Simulation summary

Within TPSS, K2Cu2MnCdS4 (space group P-4m2, No. 115) ((1+1) SL) is found to have a total magnetic moment per atom of 0.50 μB per atom.